{"formula": "NbV2TiO8", "sg": "No. 71", "xc": "DFT (PBEsol)", "longest distance from Ti to its first shell of neighbours [Å]": 1.968}
{"formula": "TiW2HfO8", "sg": "No. 35", "case": "under biaxial strain of +0.75% in the (001) plane", "xc": "DFT (PBE)", "longest distance from Ti to its first shell of neighbours [Å]": 2.151, "strain normal to the (001) plane [%]": -0.785}
{"formula": "TiZrHf2O8", "sg": "No. 25", "case": "P = 5 GPa", "xc": "DFT (PBE)", "longest distance from Ti to its first shell of neighbours [Å]": 1.987, "change in volume [%]": -2.820}
{"formula": "TiZrBa2O6", "sg": "No. 25", "case": "under biaxial strain of +0.5% in the (010) plane", "xc": "DFT (PBE)", "longest distance from Ti to its first shell of neighbours [Å]": 2.088, "strain normal to the (010) plane [%]": -0.313}
{"formula": "C54 TiSi2", "sg": "Fddd", "case": "-0.5% uniaxial strain along [001]", "xc": "DFT (PBE)", "longest distance from Ti to its first shell of neighbours [Å]": 2.784, "mean transverse strain [%]": 0.073}
{"formula": "titania(B)", "case": "uniaxially strained by +1.5% along [010]", "xc": "DFT (PBEsol)", "longest distance from Ti to its first shell of neighbours [Å]": 2.112, "mean transverse strain [%]": -0.439}
{"formula": "VTi2CN2", "sg": "No. 12", "case": "under biaxial strain of -1.5% in the (100) plane", "xc": "DFT (PBEsol)", "longest distance from Ti to its first shell of neighbours [Å]": 2.103, "strain normal to the (100) plane [%]": 1.001}
{"formula": "Ti3MoAl8", "sg": "Amm2", "case": "+1.5% uniaxial strain along [100]", "xc": "DFT (r2SCAN)", "longest distance from Ti to its first shell of neighbours [Å]": 3.042, "mean transverse strain [%]": -0.407}